Calculated properties

AlInGa2S4Se2 [P1] by PBEsol (remark: doubtful: it relaxed to a cell whose proportions differ from the given one's by over 8%) -> electron effective mass 0.19 electron masses
CsMg4Sb3 [P4/mmm] by LDA (remark: doubtful) -> electron effective mass 0.31 electron masses
CaSiO₂S [P4mm] by mTASK -> electron effective mass 0.35 electron masses
ZrCs₂Br₆ [P3̄m1] by r2SCAN+rVV10 (remark: doubtful) -> electron effective mass 1.95 electron masses